At the DFT-HSE06 level, AgCu2AuSn2 (Cmcm) (remark: doubtful: it includes the strain energy of another functional's geometry) shows a ΔEf of 0.0 eV atom⁻¹.
At the DFT-r2SCAN level, Zr2VFe3 (P63/mmc, hexagonal) (remark: doubtful) shows a ΔEf of -0.1 eV atom⁻¹.
According to DFT-PBEsol, NiAgCu4Al2 (R3m) has a ΔEf of -0.2 eV atom⁻¹.
According to DFT-PBEsol, Rb2KTaNb2O9 (P3m1, trigonal) has a ΔEf of -2.6 eV atom⁻¹.
At the DFT-PBEsol level, HfZrN2 (P-6m2) shows a ΔEf of -1.9 eV atom⁻¹.
At the DFT-r2SCAN level, Ag4ZnCdGe2Se6Te2 (Pm, monoclinic) shows a ΔEf of -0.3 eV atom⁻¹.
According to DFT-HSE06, Y2Fe2CSi2 (C2/m, monoclinic) has a ΔEf of -0.4 eV atom⁻¹.
According to TM, Sc3Au2Cu (P4/mmm) (remark: doubtful: it includes the strain energy of another functional's geometry) has a ΔEf of -0.6 eV atom⁻¹.